DFT results

CdGa$_2$SnAs$_4$ (No. 121) by r2SCAN+rVV10 → ⟨ω$_{ph}$⟩ 161 1/cm, Θ$_D$ from the first moment of the phonon DOS 308 K, widest phononic band gap 0 1/cm, energy of zero-point lattice vibrations 29.9 meV per atom, specific heat capacity at constant volume c$_V$ (T = 298 K) 0.280 J g⁻¹ K⁻¹
C$_4$H$_6$CdO$_2$S$_4$ (No. 15) by r2SCAN+rVV10 → Cd-projected mean phonon frequency 88 1/cm, H-projected mean phonon frequency 1666 1/cm, C-projected mean phonon frequency 754 1/cm, O-projected mean phonon frequency 563 1/cm, S-projected mean phonon frequency 258 1/cm
YNi$_2$SbO$_6$ (No. 146) by r2SCAN+U → Y-projected mean phonon frequency 187 1/cm, Ni-projected mean phonon frequency 219 1/cm, Sb-projected mean phonon frequency 240 1/cm, O-projected mean phonon frequency 449 1/cm
stannite Cu2HgSiTe4 (I-42m) by r2SCAN+rVV10 → Cu-projected mean phonon frequency 128 1/cm, Hg-projected mean phonon frequency 61 1/cm, Si-projected mean phonon frequency 309 1/cm, Te-projected mean phonon frequency 117 1/cm
rubidium indium diphosphate (RbInP$_2$O$_7$) (No. 14) by DFT-r2SCAN → Rb-projected mean phonon frequency 78 1/cm, In-projected mean phonon frequency 177 1/cm, P-projected mean phonon frequency 646 1/cm, O-projected mean phonon frequency 511 1/cm
monoclinic FePO$_4$·2H$_2$O by r2SCAN+U → Fe-projected mean phonon frequency 251 1/cm, H-projected mean phonon frequency 1666 1/cm, P-projected mean phonon frequency 635 1/cm, O-projected mean phonon frequency 483 1/cm
Gd$_5$As$_2$O$_{10}$I (No. 12) by DFT-r2SCAN → Gd-projected mean phonon frequency 132 1/cm, As-projected mean phonon frequency 246 1/cm, O-projected mean phonon frequency 395 1/cm, I-projected mean phonon frequency 88 1/cm
TlBiP$_2$S$_6$ (No. 4) by DFT-r2SCAN → Tl-projected mean phonon frequency 36 1/cm, Bi-projected mean phonon frequency 64 1/cm, P-projected mean phonon frequency 404 1/cm, S-projected mean phonon frequency 229 1/cm
LuAsO4 (I41/amd) by DFT-r2SCAN → Lu-projected mean phonon frequency 137 1/cm, As-projected mean phonon frequency 344 1/cm, O-projected mean phonon frequency 468 1/cm
Zn$_2$Sn$_2$SbAs$_3$ (No. 5) by r2SCAN+rVV10 → Zn-projected mean phonon frequency 146 1/cm, Sn-projected mean phonon frequency 134 1/cm, Sb-projected mean phonon frequency 129 1/cm, As-projected mean phonon frequency 171 1/cm
La$_4$Pb$_3$ (No. 220) by DFT-r2SCAN → La-projected mean phonon frequency 87 1/cm, Pb-projected mean phonon frequency 72 1/cm
CaBiO$_3$ (No. 146) by DFT-r2SCAN → Ca-projected mean phonon frequency 220 1/cm, Bi-projected mean phonon frequency 126 1/cm, O-projected mean phonon frequency 347 1/cm
BGGSe (BaGa$_2$GeSe$_6$) (No. 1) by r2SCAN+rVV10 → Ba-projected mean phonon frequency 53 1/cm, Ga-projected mean phonon frequency 181 1/cm, Ge-projected mean phonon frequency 207 1/cm, Se-projected mean phonon frequency 143 1/cm
MgGaAlSe4 (I-4) by r2SCAN+rVV10 → Mg-projected mean phonon frequency 246 1/cm, Ga-projected mean phonon frequency 178 1/cm, Al-projected mean phonon frequency 316 1/cm, Se-projected mean phonon frequency 147 1/cm
zirconium nickel stannide half-Heusler by DFT-r2SCAN → Zr-projected mean phonon frequency 176 1/cm, Ni-projected mean phonon frequency 200 1/cm, Sn-projected mean phonon frequency 149 1/cm
magnesium indium telluride (MgIn$_2$Te$_4$) (No. 166) by r2SCAN+rVV10 → Mg-projected mean phonon frequency 198 1/cm, In-projected mean phonon frequency 115 1/cm, Te-projected mean phonon frequency 97 1/cm